Computed values

- Ag1 Cs1 S3 [C2/c, #15], +2% biaxial strain in the (001) plane, other dimensions held: r2SCAN electron effective mass 0.57 electron masses
- Bi1 Ge1 Sb1 Se4, freestanding sheet: SCAN+rVV10 calculated band gap 0.17 eV
- HfNiSi3 [P2/m], +1.6% biaxial strain in the (100) plane: SevenNet-l3i5 (machine-learned potential) energy relative to the unstrained cell 4.859 meV/atom, mean in-plane stress, positive in tension 3.259 GPa
- Au1 Cd2 Ga1 S4 [I-42m, #121]: HSE06 electron effective mass 0.15 electron masses
- Bi1 Cs3 Cu1 Rb2 Sb1 [R3m, #160]: HSE06 lattice constant a 6.427 Å, lattice constant c 29.59 Å, density 4.537 g/cm³, mean distance to the nearest neighbour 3.351 Å
- Cs1 F6 Ir1 [R-3m, #166], -0.75% uniaxial strain along [0001]: r2SCAN spin polarisation near the Fermi level -100 %, largest spin moment on one atom 1.295 μB, uniaxial stress, positive in tension -0.273 GPa
- As4 Cd5 P2 Rb2 Zn3 [Fmm2, #42]: PBEsol volume 23.8 Å³ per atom
- C4H6O2S2 [P-1]: r2SCAN+D3(BJ) lowest optical phonon at the zone centre (negative if imaginary) 49.88 cm⁻¹